When AgCu2Pt in P-6m2 is calculated with PET-OMAD-S (machine-learned potential) (remark: without LO-TO splitting), the highest phonon wavenumber at q = 0 (without LO–TO splitting) is 225 cm^-1.
When CsClF$_{6}$ in R-3 ((0001) plane strained biaxially by -1.6%) is calculated with DFT-PBEsol (remark: without LO-TO splitting), the highest phonon wavenumber at q = 0 (without LO–TO splitting) is 587 cm^-1.
When VMo$_{2}$W$_{3}$ in P4/mmm is calculated with DFT-HSE06, the N(E) within ~0.2 eV of E$_{F}$ is 0.365 states/eV per atom, the G$_{VRH}$ is 133.2 GPa, the isotropic Young's modulus in the Voigt–Reuss–Hill (VRH) scheme is 347.5 GPa, the C11 is 526.8 GPa, the C12 is 185.1 GPa and the C13 is 179.7 GPa.
When Rh$_{3}$Sn in P6$_{3}$/mmc is calculated with r2SCAN+rVV10, the N(E) within ~0.2 eV of E$_{F}$ is 0.784 states/eV per atom.